Q: What does r2SCAN+rVV10 give for Ga4 Hg1 Sb4 Se1 (R3m)?
A: The calculated minimum direct band gap is 0.21 eV and the calculated E_g (with SOC) is 0.00 eV.

Experiment gives Cl1 Cu1 Te2 (P21/c) an optical gap of 1.2 eV (single crystal, 298 K, spectral reflectance).
Q: What does r2SCAN+rVV10 give for Cl1 Cu1 Te2 (P21/c)?
A: The calculated minimum direct band gap is 0.84 eV and the calculated E_g (with SOC) is 0.60 eV.

Q: What does r2SCAN+rVV10 give for InI2Br (P1)?
A: The calculated minimum direct band gap is 2.17 eV and the calculated E_g (with SOC) is 1.80 eV.

Task: estimate the r2SCAN result for molybdenum dinitride (P63/mmc).
Answer: calculated minimum direct band gap 1.30 eV